First-principles data

| Crystal | Space group | Case | Theory | Remark | Result |
|---|---|---|---|---|---|
| β-molybdenum disilicide | P6₂22 | As interstitial defect (Asᵢ) | r2SCAN meta-GGA | may be far off, from a poor partition | Q_Bader(As), q = -1 -1.40 e |
| amorphous multicomponent oxide with In, Ga and Zn cations in a mole ratio of 3:2:1 | - | Ga atom (neighbours O at 1.84, 1.84 and 1.86 Å; nearest metal In at 2.87 Å; 1.82 Å from the defect) with the most spin in its sphere at an O vacancy (charge +1; the missing O was bonded to 3 In and 1 Ga; nearest metals Ga at 1.8 Å, In at 2.3 Å, In at 2.6 Å, In at 2.7 Å and In at 3.7 Å) | HSE06 on r²SCAN geometries | a learned potential made the glass; this form is never the stable one in HSE06 | s-orbital spin population in the atom's PAW sphere 0.097 electrons; p-orbital spin population in the atom's PAW sphere 0.098 electrons; d-projected spin population within the atomic PAW sphere 0.006 electrons |
| amorphous multicomponent oxide with In, Ga and Zn cations in a mole ratio of 3:1:1 | - | O atom (bonded to 3 In and 1 Ga; 3.36 Å from the defect) at interstitial H (charge +1; as a hydroxyl; nearest metals In at 2.4 Å, In at 2.8 Å, Zn at 2.8 Å, In at 2.8 Å and In at 2.9 Å) | r2SCAN meta-GGA | not checked against measurements; a learned potential made the glass; without the cell's charged background, about 0.2 eV higher per unit of positive charge; with the core hole its sign may differ | initial-state O 1s core-level binding energy shift relative to the O average in the defect-free film 0.46 eV; initial-state ΔBE(O 1s) vs. the same atom without the defect 0.03 eV |
| hydrogenated amorphous silicon carbonitride (SiCN:H) with 39% H (modelled as Si36N22C28H54) | - | reaction Si-N + H2O → Si-OH + H-N of one molecule with one Si-N bond, at one 1.77 Å bond picked as typical, with the attacked Si bonded to 1 N and 3 C, and the leaving N to 3 Si at angles of 113° and 119° to the bond, in the product | r²SCAN+rVV10 | the glass is a bond-switching model | r(Si_attacked–N_leaving) 3.54 Å; separation between the Si under attack and the incoming molecule's O 1.63 Å; interatomic distance between the reacting molecule's O and the migrating H 3.05 Å; d(N_leaving–H_transferred) 1.02 Å |
| dissociation of adsorbed CH₃NH into adsorbed CH₃N and H on the Co/Si-terminated CoSi(100) surface | - | - | harmonic transition-state theory on RPBE//rev-vdW-DF2 | - | log10 kf(200 °C) in s⁻¹ -1.3; log10 kf(300 °C) in s⁻¹ 1.2; log10 kf(400 °C) in s⁻¹ 3.0; log₁₀(k_−1/s⁻¹), reverse step, per site with θ = 1 for each reacting adsorbate, T = 300 °C 5.4 |
| amorphous In-Ga-Zn oxide (In:Ga:Zn = 5:1:3) | - | O atom (bonded to 2 Ga and 2 Zn; 3.93 Å from the defect) at an O vacancy (charge 0; the missing O was bonded to 1 Ga and 2 Zn; nearest metals Ga at 1.6 Å, Zn at 1.7 Å, Zn at 1.8 Å, In at 3.0 Å and Ga at 3.4 Å) | HSE06 on r²SCAN geometries | such values missed their lab check; a learned potential made the glass | C_Q(¹⁷O) 3.28 MHz |
| hydroxylated (1̄11) face of monoclinic-phase HfO₂ bearing 2.3 terminal and 2.3 bridging OH groups per square nanometer | - | O atom (bonded to H and C; donating an H bond to O) of intact adsorbed EtCOOH, adsorbed at a surface density of 0.76 × 10¹⁴ per cm² | HSE06 ΔSCF on r²SCAN+rVV10 geometries | its lab check passed, but had no case like this; at best metastable, as a reacted form is lower | BE(O 1s) relative to E_vac of the surface prior to adsorption (single-line experimental calibration) 538.19 eV; O 1s BE shift from the substrate signal 2.99 eV |
| uncovered Mo(110) surface | - | etch step CH3F(g) → CH3 (on 3 Mo) + F (on 3 Mo) (CH3F breaking its C-F bond), simulation cell with a 1.12 nm² cross-section parallel to the surface | transition-state theory on r²SCAN+rVV10 | not checked against measurements | log10 of the gas-surface reaction rate per open site in s⁻¹ at 1 Torr and 25 °C, gas phase as the initial state -3.0; log10 of the gas-surface reaction rate per open site in s⁻¹ at 1 Torr and 250 °C, gas phase as the initial state -0.6; log10 of the gas-surface reaction rate per open site in s⁻¹ at 1 Torr and 600 °C, gas phase as the initial state 0.9 |
| monoclinic InGaZnO₄ (IGZO) | P2/m | Sn atom occupying a Ga lattice site complexed with an O self-interstitial (Sn(Ga)–Oᵢ), cation-ordered supercell, global-minimum configuration found per charge state | HSE06 hybrid DFT | not checked against measurements | lowest principal value of the force dipole tensor at defect charge q = -1, Fermi level at the top of the valence band (positive when it dilates the crystal) 14.9 eV; elastic dipole P_mid (intermediate eigenvalue, positive for outward expansion of the crystal), charge -1, EF = VBM 23.0 eV; largest eigenvalue of the defect force-dipole tensor at charge -1, with the Fermi level at the valence band edge (positive when the defect expands the lattice) 24.7 eV |
| amorphous indium-gallium oxide (2:1 In:Ga) | - | O atom (bonded to 2 In and 1 Ga at 1.95 to 2.25 Å), quenched, defect-free, sample ID 2 | LAK on r²SCAN geometries | such values missed their lab check; a learned potential made the glass | C_Q(¹⁷O) -5.44 MHz |
| elementary step *Ti(NH₃)F₄ → *Ti(NH₂)(HF)F₃ on the N/Ti-terminated (100) surface of TiN | - | - | rev-vdW-DF2 | this method missed its lab check | ETS − EIS, with the adsorbed reactant as initial state 1.48 eV |
| the aqueous cleavage of the Si-O bond of Si(OH)3-OSiH3 (a cluster model of SiO2) by water (helped by HF) | - | 3 further explicit waters, etchant at 1 mol/L, associative path | ωB97M-V/SMD//B3LYP-D4 | this method missed its lab check | Δ‡G at 25 °C (greatest increase from the reactants or any preceding local minimum) 86.9 kJ/mol; log₁₀(k_TST/s⁻¹) per bond (25 °C, [etchant] = 1 M) -2.4; common logarithm of the per-bond second-order rate constant k2 in L mol⁻¹ s⁻¹ (Eyring theory, 25 °C, infinite dilution) -2.4 |
| 2H-tungsten disulphide | - | Ru interstitial defect (Ruᵢ) | r²SCAN+rVV10 | this charge state isn't settled | closest ruthenium–sulfur distance, charge state +1 2.24 Å; closest ruthenium–sulfur distance, charge state 0 2.21 Å |
| low quartz (silicon dioxide) | - | Cu atom occupying a Si lattice site (CuSi), charge -1, spin 1, about C2 symmetry, nucleus: Si with 4 O at 1.58 to 1.63 Å, 3.14 Å from the atom with the most spin, mean of 2 alike | DD-PBE0 on HSE06 geometries | - | site spin magnetisation (Voronoi-cell integration) 0.004 electrons |
| amorphous multicomponent oxide with In, Ga and Zn cations in a mole ratio of 2:1:2 | - | O atom (bonded to 2 Ga and 1 Zn; 3.61 Å from the defect) at an O vacancy (charge +2; the missing O was bonded to 1 In and 2 Ga; nearest metals Ga at 2.6 Å, In at 2.7 Å, Ga at 2.8 Å, Zn at 3.3 Å and Ga at 3.3 Å) | LAK on r²SCAN geometries | such values missed their lab check; a learned potential made the glass | C_Q(¹⁷O) 4.01 MHz |
| reaction Ru(PhEt)(chd)* + O* → Ru(PhEt)* + cyclo[CH(O)CH2CH2CHCHCH]* on Ru(0001) precovered with 7.5 O per nm² | - | 1.59 nm² cell, PhEt: ethylbenzene, chd: 1,3-cyclohexadiene | optB88-vdW//rev-vdW-DF2 | the same calculation in rev-vdW-DF2 missed its lab check on clean surfaces' barriers; the clean surface's value is doubtful; only an estimate, as no saddle converged; the clean surface's cell may differ in width; it binds differently on the clean surface | transition-state destabilization relative to the clean surface, both energies referenced to the gas (positive = less stable) 1.82 eV |
| Si(nPr)(OMe)3 adsorbed on Si0.5Ge0.5(100)-(2×1), with one H on each dimer atom | - | coverage 0.41 per nm², intact | RPBE-D3//r²SCAN+rVV10 | not checked against measurements; one random arrangement of the alloy | adsorption energy (negative if bound) -0.48 eV |
| the gas-phase reaction HfCl3(StBu) → HfCl3 + StBu | - | - | CCSD(T)//PBE0-D3(BJ) | not checked against measurements | bond dissociation enthalpy, ΔH_298 378.8 kJ/mol |
| CH₃* on ScSi(010) (Sc/Si termination, cell with c < a < b) | - | - | detailed balance with unit sticking on rev-vdW-DF2 | this method missed its lab check on binding energies; the program warned about an electronic state | log10 of the rate constant for desorption in s⁻¹ at 200 °C -8.1; log10 of the rate constant for desorption in s⁻¹ at 300 °C -3.9; log10 of the rate constant for desorption in s⁻¹ at 400 °C -1.1 |
| dangling bond on an N atom bonded to three Ga, near the Al₂O₃–Al₀.₂₅Ga₀.₇₅N(0001) interface | - | 1.0 Å into the Al0.25Ga0.75N from interface 2, the N face, (000-1), of Al0.25Ga0.75N against Al2O3, total charge +1, reaction: among the atoms of N-H + H on an anion, a step that breaks N-H and O-H and forms N-H and O-H | HISS | one path at one site in one model; not checked against measurements | energy of the final state relative to the initial state 0.00 eV |
| Heusler ScPd2In | Fm-3m | r2SCAN structure | HSE06 hybrid DFT | the lattice has imaginary phonons at 295 K in one or more functionals | G/A (ballistic) across (001) 0.706 ×10¹⁵ S/m²; G/A (ballistic) across (110) 0.760 ×10¹⁵ S/m²; G/A (ballistic) across (111) 0.807 ×10¹⁵ S/m² |
| clean AlN(10-10) | - | reaction Ge (adatom) + Al (top layer) → Ge (top layer) + Al (adatom) (an adatom's exchange into the top layer), 1.23 nm² cell | rev-vdW-DF2//r²SCAN+rVV10 | not checked against measurements | reaction energy 1.16 eV |
| Si(001)-2x1:H containing one Sb atom in the subsurface position right below the reaction site | - | reaction H* + H* → H2(g) (recombinative desorption) at the two atoms of one dimer (Si-H and Si-H), cell cross-section 2.36 nm² parallel to the surface | r²SCAN+rVV10 | - | change in the reaction energy on including ZPE, with the products fully separated -0.15 eV |
| Σ5 (310)[001] symmetric tilt grain boundary in fcc Cu | - | tension along z (GB normal) at 0 K, εxx = εyy = 0, 40-site bicrystal, min. width 3.6 Å, inter-GB distance 12 Å, ENCUT = 450 eV, εzz referred to the pure bicrystal length, σzz > 0 for tension | RPBE | not fully relaxed | normal stress at 16.5% strain 8.4 GPa; normal stress at 18% strain 8.3 GPa |
| clean (0001)-oriented α-Al₂O₃ surface | - | C atom (bonded to 2 O and C) of intact adsorbed EtCOOH, adsorbed at a surface density of 0.73 × 10¹⁴ per cm² | r²SCAN+rVV10 | at best metastable, as a reacted form is lower | shortest C–O bond 1.24 Å; distance from C to its farthest bonded O neighbor 1.32 Å; interatomic distance between bonded C atoms 1.48 Å; height above the topmost non-hydrogen atom of the adsorbate-free surface 3.0 Å |
| the aqueous oxidation of the Si-H bond of SiH(SiH3)2-H (a cluster model of silicon) by HO2⁻ | - | 3 further explicit waters, etchant at 1 mol/L, multistep oxidation | ωB97M-V/C-PCM//B3LYP-D4 | this method missed its lab check | ΔGRC relative to isolated reactants (T = 25 °C) 24.3 kJ/mol; Gibbs free energy of the first transition state (Si-O bond formation) relative to the separated reactants at 25 °C 23.9 kJ/mol; free energy of the adduct intermediate relative to the isolated reactants at 25 °C 13.3 kJ/mol; relative Gibbs energy of the post-reaction complex (25 °C, separated reactants as zero) -414.5 kJ/mol |
| an isolated pair of neutral B and Zn atoms | - | lowest electronic state found, spin-unrestricted | scalar-relativistic r²SCAN | - | expectation value of S² at a separation of 0.1 Å 0.76; expectation value of S² at a separation of 0.125 Å 0.76; expectation value of S² at a separation of 0.15 Å 0.76; expectation value of S² at a separation of 0.2 Å 0.76; expectation value of S² at a separation of 0.25 Å 0.76; expectation value of S² at a separation of 0.3 Å 0.76 |
| gas-phase reaction Mo((CH3)3CN)2(N(CH3)2)2 → Mo((CH3)3CN)2(CH3NCH2) + HN(CH3)2 | - | - | PBE0-D3(BJ) | the same calculation in ωB97M-V missed its lab check on main-group barriers; the saddle lies below the separated products | activation enthalpy of an individual reaction step at 298 K 156.2 kJ/mol; single-step activation entropy at 298 K and 1 bar -20 J/(mol K) |
| amorphous indium-gallium oxide (3:1 In:Ga) | - | O atom (bonded to 3 In; to 4 In without the defect; 3.57 Å from the defect) at interstitial H (charge -1; as a hydroxyl; nearest metals In at 2.4 Å, In at 2.5 Å, In at 2.6 Å, Ga at 2.9 Å and In at 2.9 Å) | HSE06 on r²SCAN geometries | such values missed their lab check; a learned potential made the glass; it may ionize in a larger cell; metals trap two of the electrons, and in HSE06 such forms are almost never as stable as charge +1 | C_Q(¹⁷O) 5.52 MHz |
| dissociation of adsorbed CH₃I into CH₃* and I* on Si-terminated NbSi₂(101̄2) | - | - | optB88-vdW//rev-vdW-DF2 | the same calculation in rev-vdW-DF2 missed its lab check | ETS − EIS, with the adsorbed reactant as initial state 0.68 eV; ETS − E(gas-phase reactant) -0.01 eV |
| SiN(C(CH₃)(NCH₃))(CH₃) adsorbed on the Ni(111) surface | - | - | rev-vdW-DF2 | - | q_ads (Bader) 0.58 e; ΔWF on adsorption, 0.85 nm² per adsorbate -2.12 eV; maximum harmonic vibrational wavenumber of the adsorbate 3078 cm-1 |
| amorphous gallium-zinc oxide (1:1 Ga:Zn) | - | Ga atom (bonded to 5 O at 1.87 to 2.00 Å), quenched, defect-free, sample ID 2 | HSE06 on r²SCAN geometries | such values missed their lab check; a learned potential made the glass | gallium-71 quadrupolar coupling C_Q 19.1 MHz |